PET-OMat-S+D3(BJ) (machine-learned potential) gives a neutral Zn vacancy in ZnTe [R-3m] (28-atom cell, Te-rich) a formation energy E_f of 0.83 eV. PET-OMat-S (machine-learned potential) predicts that a neutral As vacancy (6-fold site) in CaRh6As4 [P-6m2] (33-atom cell, from the pure elements) has a formation energy E_f of 2.57 eV. LDA gives a neutral vacant molybdenum site (Va_Mo) in orthorhombic molybdenum vanadium selenide (MoVSe4) [#51] (24-atom supercell, referenced to the pure elements) (remark: doubtful: it includes the strain energy of another functional's geometry) a formation energy E_f of 3.72 eV. PET-OMAD-S (machine-learned potential) gives a neutral Sn vacancy (next to 4 Ge) in Sn3Ge8Si [Pmm2] (24-atom cell, from the pure elements) a formation energy E_f of 2.38 eV. r2SCAN predicts that a neutral vacant tellurium site (Va_Te) (site 1 of 4) in monoclinic CdHg5Se2Te4 [#8] (36-atom supercell, referenced to the pure elements) (remark: doubtful: it includes the strain energy of another functional's geometry) has a formation energy E_f of 1.22 eV. MACE-MPA-0 (machine-learned potential) predicts that a neutral Hf vacancy (site 2 of 2) in Hf4VC5 [I4/mmm] (50-atom cell, from the pure elements) has a formation energy E_f of 7.44 eV. PET-OMAD-S (machine-learned potential) gives neutral antisite silicon on the carbon sublattice (Si_C) (next to 3 Si and 1 Sn) in trigonal C3Ge2Si4Sn [#156] (30-atom supercell, referenced to the pure elements) a formation energy E_f of -0.94 eV. PBEsol gives a neutral Pd vacancy (next to 8 Pd and 4 Ta) in TaPd6Bi [P4/mmm] (32-atom cell, from the pure elements) a formation energy E_f of 2.06 eV. r2SCAN gives a neutral vacant germanium site (Va_Ge) (site 7 of 11) in trigonal ordered Ge0.6875Si0.3125 [#156] (supercell size: 48 atoms, chemical potential limit: Si-rich) a formation energy E_f of 2.77 eV. HSE06 gives a neutral vacant gallium site (Va_Ga) (site 2 of 2) in tetragonal Ga2Ge3N8Zn3 [#81] (32-atom supercell, referenced to the pure elements) (remark: doubtful: it includes the strain energy of another functional's geometry) a formation energy E_f of 7.56 eV. r2SCAN gives a neutral vacant platinum site (Va_Pt) (4-fold site) in rhombohedral LaPt4Zn2Al intermetallic [#166] (32-atom supercell, referenced to the pure elements) a formation energy E_f of 1.24 eV. WC predicts that a neutral vacant phosphorus site (Va_P) (site 4 of 4) in orthorhombic indium gallium phosphide (InGa6P7) [#44] (28-atom supercell, referenced to the pure elements) (remark: doubtful: it includes the strain energy of another functional's geometry) has a formation energy E_f of 2.45 eV.